Simulation summary

Within r2SCAN+rVV10 on rescaled rev-vdW-DF2 geometries, Ir in place of one Mo atom 0.6 Å below the Si-terminated Mo3Si(110) surface (remark: the same calculation in rev-vdW-DF2 missed its lab check on pure metals) is found to have a substitution energy of Ir for Mo relative to bulk Ir and bulk Mo of -0.06 eV and an E$_{segr}$ from a like site at 4.1 Å depth to this site (negative if exothermic) of -0.79 eV.

N on O's site next to N on O's site in InGaZnO4 in P2/m (Ga and Zn ordered in rows, charge +2, spin 1, on the O site with 2 Ga and 2 Zn at a mean 1.99 Å and the O site with 3 In and 1 Zn at a mean 2.12 Å, about C1 symmetry) was studied in PBEsol on HSE06 geometries (remark: such values missed their lab check; the ground state is unsure; not corrected for spin contamination), where its spin-spin contribution to the zero-field splitting D equals 16622 MHz and its absolute value of the rhombic ZFS parameter E (spin-spin part) equals 192 MHz.

Within LAK on r2SCAN geometries, a Zn atom (bonded to 4 O; 3.28 Å from the defect) at an O vacancy holding one H (charge +1; as H on metal; the missing O was bonded to 1 Ga and 3 Zn; nearest metals Zn at 1.9 Å, Ga at 2.0 Å, Zn at 2.0 Å, Zn at 2.4 Å and Zn at 3.1 Å) in amorphous gallium zinc oxide with an atomic Ga:Zn ratio of 1:5 (remark: such values missed their lab check; a learned potential made the glass) is found to have a ⁶⁷Zn quadrupolar coupling constant C_Q of -19.5 MHz.

Ca on Al's site next to Si on Al's site in alpha-Al2O3 in R-3c (charge 0, atom: Ca with 6 O at 2.07 to 2.33 Å, part of the defect) was studied in r2SCAN, where its ground-state Bader charge of Ca equals 1.50 e.